First-principles data

Q: What does PBEsol give for Ba<sub>2</sub>Cd<sub>3</sub>Bi<sub>4</sub> (Cmce, orthorhombic) (r2SCAN-relaxed structure, a < c < b) (remark: without dispersion, so weakly bound layers or chains may lie too far apart)?
A: The ⟨v<sub>F</sub>⟩ is 5.88 ×10⁵ m/s.

Q: What does optB88-vdW//rev-vdW-DF2 give for CH<sub>3</sub>NHCCH<sub>2</sub>(a) → CH<sub>2</sub>CNHCH<sub>2</sub>(a) + H(a) on the Ru(0001) facet (remark: not checked against measurements)?
A: The reaction energy with each species adsorbed separately is -0.12 eV.

Task: estimate the transition-state theory with Eckart tunneling on r2SCAN-D4//ωB97X-D3(BJ) result for the oxidative addition PtCl₂(CO)₂(g) + H₂O(g) → PtH(OH)Cl₂(CO)₂(g) (remark: the same calculation in ωB97M-V missed its lab check on rates; may be far slower at low pressure).
Answer: log10 k at 100 °C (high-pressure limit, k in cm³ molecule⁻¹ s⁻¹) -47.0, log10 k at 200 °C (high-pressure limit, k in cm³ molecule⁻¹ s⁻¹) -39.9, log10 k at 300 °C (high-pressure limit, k in cm³ molecule⁻¹ s⁻¹) -35.3 and log10 k at 400 °C (high-pressure limit, k in cm³ molecule⁻¹ s⁻¹) -31.9

Q: What does r2SCAN+rVV10 give for a Cl atom (bonded to Si; Cl-Si 2.08 Å) of intact adsorbed SiH2Cl2 on Si(100)-(2×1) with one NH<sub>2</sub> and one H coadsorbed on each dimer in a non-alternating arrangement along the row (surface coverage 0.85 nm⁻²) (remark: at best metastable, as a reacted form is lower)?
A: The perpendicular height above the outermost heavy atom of the adsorbate-free substrate is 1.7 angstrom.

Task: estimate the ωB97M-V/C-PCM//B3LYP-D4 result for the aqueous cleavage of the Si-O bond of Si(OH)2-O in the ring Si(OH)2O(SiH2O)4 (a cluster model of SiO2) by acid hydrolysis with H3O⁺ (3 further explicit waters, etchant at 1 mol/L, associative path) (remark: this method missed its lab check; probably too high, as the hydronium must stay beside the bond).
Answer: effective activation Gibbs energy at 25 °C (maximum rise above the lowest preceding minimum, reactants included) 94.5 kJ/mol and log10 k (Eyring, per bond, k in s⁻¹, 25 °C, 1 M etchant) -3.8

Q: What does LDA give for Pca2₁ HfO<sub>2</sub> with 6.25% Nd on cation sites, compensated by vacancies on 1.56% of O sites ((001) film, +2% biaxial strain, Hf<sub>30</sub>Nd<sub>2</sub>O<sub>63</sub> SQS cell, single domain, axis 1 = long axis, axis 3 ∥ P (fluorite reference)) (remark: not checked against measurements)?
A: The stiffness matrix element C11 is 302 GPa, the stiffness matrix element C22 is 366 GPa, the stiffness matrix element C33 is 343 GPa, the stiffness matrix element C23 is 114 GPa, the stiffness matrix element C13 is 95 GPa and the stiffness matrix element C12 is 103 GPa.

Q: What does DD-PBE0 give for N on O's site in amorphous In-Ga-Zn oxide (In:Ga:Zn = 4:1:1) (at an O site originally bonded to In at 2.07 Å, In at 2.10 Å, In at 2.23 Å, Fermi level at the conduction band minimum, against ½N2 and ½O2) (remark: a learned potential made the glass; not checked against measurements, and a related check on crystals missed; one site in one model)?
A: The energy required to form the defect in charge state +1 is 4.84 eV and the energy required to form the defect in charge state -1 is 4.08 eV.

Q: What does DD-r2SCAN give for Ru in an interstitial position (Ru<sub>i</sub>) in monoclinic hafnium dioxide (N↑ − N↓ equivalent to 2 μB at q = +4 and 1 μB at q = +3) (remark: an unsure charge correction; such values missed their lab check)?
A: The classical (Franck-Condon) emission energy for radiative electron capture at charge +4 is 4.20 eV and the E<sub>opt</sub> (vertical), electron photoionization to the conduction band from charge +3 is 6.14 eV.

Q: What does LAK on r2SCAN geometries give for an O atom (bonded to 1 In and 3 Zn; to 1 In and 2 Zn without the defect; 2.49 Å from the defect) at interstitial H (charge +1; as a hydroxyl; nearest metals Ga at 2.5 Å, In at 2.7 Å, Zn at 3.0 Å, In at 3.2 Å and Ga at 3.6 Å) in amorphous InGaZnO4 (cooled at 270 K/ps) (remark: such values missed their lab check; a learned potential made the glass)?
A: The ¹⁷O quadrupole coupling C_Q (eQV_zz/h) is 3.19 MHz.

Q: What does ωB97M-V//ωB97X-D3(BJ) give for gaseous PtCl4⁺ (doublet, rearranged, cation of: platinum tetrachloride) (remark: a ground state's spin is unsure)?
A: The relative electronic energy of the quartet state (doublet = 0) is 0.36 eV.

Q: What does ωB97M-V//ωB97X-D3(BJ) give for gaseous (CH3)2NCH2CH2N(CH2)CH3 (remark: not checked against measurements; the ion is at best metastable)?
A: The adiabatic EA is -0.13 eV.

Task: estimate the HSE06-D3(BJ)//r2SCAN+rVV10 result for the reaction SiHCl(g) + H* → SiH2Cl* (insertion in a surface bond) at a surface Si atom on H-covered 4H-SiC(11-20) (1.07 nm² cell) (remark: not checked against measurements).
Answer: E<sub>ads</sub> of the unreacted molecule (negative = bound) -0.97 eV and energy of the product relative to the separated reactants -2.29 eV

Task: estimate the ωB97M-V/SMD//B3LYP-D4 result for the aqueous cleavage of the Hf-O bond of Hf(OH)3-OSi(OH)3 (a cluster model of a silicate of Hf) by H3PO4 (3 further explicit waters, etchant at 1 mol/L, a path on which the metal first binds the new group) (remark: this method missed its lab check; the metal has fewer neighbors than in many solids, so may react far more easily than its film; the metal may hold too few waters; ωB97M-V's barriers on metals are below measured ones; forms with a further bridge, which can be much lower, were left out).
Answer: Δ‡G at 25 °C (greatest increase from the reactants or any preceding local minimum, counting those off the path) 59.0 kJ/mol and log10 k (Eyring, per bond, k in s⁻¹, 25 °C, 1 M etchant) 2.4

Q: What does ωB97M-V//ωB97X-D3(BJ) give for the gas-phase dissociation Hf(SiMe3)Cl3⁻ → HfCl3⁻ + SiMe3 (remark: not checked against measurements)?
A: The 0 K dissociation energy is 2.57 eV.

Task: estimate the r2SCAN-D4//PBE0-D3(BJ) result for the gas-phase reaction SnCpCl3 → SnCpCl2 + Cl.
Answer: BDE at 298 K 337.8 kJ/mol

Task: estimate the HSE06 on r2SCAN geometries result for As on N's site at the extrinsic stacking fault on (0001) in gallium(III) nitride (GaN) (P6<sub>3</sub>mc, hexagonal) (net charge 0 e) (remark: not checked against measurements).
Answer: ΔE<sub>seg</sub> (site adjacent to the fault plane, nearest position, negative = segregation favored) -0.109 eV and ΔE<sub>seg</sub> (most favorable site near the fault, negative = segregation favored) -0.124 eV